First-principles data

Calculations on AlInCdSe3Te [P1] (uniaxial strain ∥ [100]: +2.4%) with DFT (r2SCAN) yield a static dielectric constant of 9.7.
Calculations on BAl2N3 [Cc] (+1% biaxial strain in the (100) plane) with DFT (r2SCAN) yield a static dielectric constant of 9.4.
Calculations on Li2InBr3 [P-4m2] (at 4 GPa) with DFT (PBEsol) yield a static dielectric constant of 14.6.
Calculations on MgBa2S3 [P-3m1] with DFT (PBEsol) yield a static dielectric constant of 17.0.
Calculations on CaTeO4 [P2/c] (lattice fixed to that of CaWO4) with DFT (r2SCAN) yield a static dielectric constant of 10.2.
Calculations on KNa2PS4 [I-42m] (lattice fixed to that of Na2TlPS4) with DFT (PBEsol) yield a static dielectric constant of 8.3.
Calculations on Mo2AgLaO8 [I-4] with DFT (r2SCAN) yield a static dielectric constant of 13.0.
With DFT (PBEsol), we obtain for Zr2Pt2GeSn [R3m] (remark: doubtful) a static dielectric constant of 21.0.
With DFT (PBEsol), we obtain for BaGeS2 [Pm] (remark: doubtful) a static dielectric constant of 22.2.
Calculations on MgCaK2F6 [Fm-3m] with DFT (r2SCAN) yield a static dielectric constant of 10.3.
Calculations on CdPb4Te5 [R-3m] with DFT (PBEsol) (remark: doubtful) yield a static dielectric constant of 132.6.
With DFT (r2SCAN), we obtain for CaSrO2 [I41/amd] (uniaxial strain ∥ [110]: +3%) a static dielectric constant of 24.6.